{"formula": "BaMoS₄", "sg": "No. 88", "xc": "PET-OMAD-S (machine-learned potential)", "V/N [A^3/atom]": 27.1}